DFT results

Within B2GP-PLYP-D3(BJ)//ωB97X-D3(BJ), the gas-phase dissociative ionization e⁻ + Hf(CH2SiMe3)Cl3 → Hf(CH2SiMe3)Cl2 + Cl⁺ + 2 e⁻ (remark: not checked against measurements) is found to have a thermochemical threshold at 0 K of 18.33 eV. Within PW6B95-D3(BJ)//ωB97X-D3(BJ), the reaction CuCl(g) + SiH<sub>2</sub>Cl<sub>2</sub>(g) → Cu(SiHCl<sub>2</sub>)(g) + HCl(g) (remark: not checked against measurements) is found to have a ΔH‡(298 K) relative to separated reactants on the singlet surface of 82.8 kJ/mol. Within r2SCAN meta-GGA, an O atom (bonded to 2 In and 1 Zn; 2.65 Å from the defect) at an O vacancy (charge 0; the missing O was bonded to 1 In, 1 Ga and 2 Zn; nearest metals Ga at 1.7 Å, In at 1.8 Å, Zn at 2.5 Å, Zn at 2.6 Å and Ga at 3.4 Å) in melt-quenched amorphous InGaZnO<sub>4</sub> (quench rate 270 K/ps) (remark: not checked against measurements; a learned potential made the glass; with the core hole its sign may differ) is found to have an O 1s binding energy shift in the initial-state approximation, relative to the O mean in the pristine film of -0.51 eV and an initial-state O 1s core-level binding energy shift relative to the same atom in the defect-free structure of 0.16 eV. Within DFT (PBEsol), wurtzite AlN:Ge with 6.25% cation-site substitution and 2.08% of cation sites vacant for charge compensation (fully relaxed, one Al<sub>44</sub>Ge<sub>3</sub>N<sub>48</sub> SQS, uniform switching through the layered hexagonal (P6_3/mmc) structure) (remark: not checked against measurements) is found to have a ferroelectric switching barrier of 193.8 meV per formula unit, a ΔE between final and initial polarization states, E<sub>final</sub> − E<sub>initial</sub>, with dopants kept on their original sites of 1.8 meV per formula unit and a P<sub>s</sub> = ΔP/2 along the c axis of 133.5 μC/cm2. wurtzite GaN with Gd on 16.7% of the cation sites ((0001) film at -1% biaxial strain, one quasi-random Ga40Gd8N48 cell, uniform polarization reversal through the layered hexagonal structure) was studied in HSE06 on r2SCAN+rVV10 geometries (remark: 4f levels left out), where its theoretical band gap (at the transition state) equals 2.83 eV. Within optB88-vdW//rev-vdW-DF2, SiH3N(C(CH3)(NCH3))(CH3) adsorbed on Si-terminated CoSi2(111) (remark: the same calculation in rev-vdW-DF2 missed its lab check on binding energies) is found to have a Gibbs adsorption energy within the harmonic approximation at 200 °C and 10 Pa of 0.35 eV, a Gibbs adsorption energy within the harmonic approximation at 300 °C and 10 Pa of 0.66 eV and a Gibbs adsorption energy within the harmonic approximation at 400 °C and 10 Pa of 0.96 eV. An O atom (bonded to 4 Zn at 1.93 to 2.04 Å) in a-In–Ga–Zn–O with cation ratio In:Ga:Zn = 1:1:4 (defect-free, melt-quenched sample 2) was studied in r2SCAN meta-GGA (remark: such values missed their lab check; a learned potential made the glass), where its ¹⁷O quadrupole coupling constant (C_Q) equals 1.73 MHz and its asymmetry η<sub>Q</sub> of the quadrupole coupling tensor equals 0.67. the gas-phase reaction PEt3 + NH3 → PEt2(NH2) + C2H6 was studied in PBE0-D3(BJ) (remark: not checked against measurements; the barrier from the reactants' complex may be much higher), where its enthalpy of activation, ΔH‡, at T = 298 K for a single step, with separated reactants as the zero of enthalpy equals 274.8 kJ/mol and its activation entropy ΔS‡ at 298 K and 1 bar, elementary step, referenced to the isolated reactants equals -153 J/(mol K). Within optB88-vdW//r2SCAN+rVV10, the reaction [S]* + Hf(NMe2)4 → NMe2* + [S]Hf(NMe2)3* (Hf(NMe2)4 = tetrakis(dimethylamido)hafnium) at a full inhibitor layer of butanethiol (bound by BuSH → C4H9* + S* + ½ H2; 2.7 per nm²) on pristine W(110) (1.48 nm² supercell) (remark: not checked against measurements; the separated products may be too high) is found to have an overall energy change of reaction from isolated reactants to isolated products of 3.26 eV. dissociative electron attachment to gas-phase NbF<sub>5</sub>(NH<sub>3</sub>) giving NbF<sub>4</sub>(NH<sub>3</sub>)⁻ (a weakly bound complex of fragments) + F was studied in ωB97M-V//ωB97X-D3(BJ) (remark: not checked against measurements), where its thermochemical threshold at 0 K equals 4.53 eV. Within one-shot HSE06 on r2SCAN+rVV10 orbitals and geometries, a slab model of the orthorhombic Pca21 ZrO<sub>2</sub> (001) surface (free-standing, 6 cation layers) (polar axis c, with 2 × (O added as a peroxide) on each face per 27 Å² cell, faces named by its polarization as cut) (remark: not checked against measurements; the film left that phase as it relaxed, and what it became depends on the search) is found to have a surface excess energy per unit area relative to the parent crystal and gaseous O<sub>2</sub> at 0 K, averaged over both sides of 1.792 J/m2 and an E<sub>form</sub> from bulk monoclinic P21/c and free molecular O<sub>2</sub> at 0 K of 559.8 meV per cation. the Pb + S dissociation channel of the isolated PbS molecule was studied in B2GP-PLYP-D3(BJ)//ωB97X-D3(BJ) (remark: not checked against measurements; an atom's spin-orbit lowering may be too small), where its bond dissociation energy D_0 equals 3.88 eV.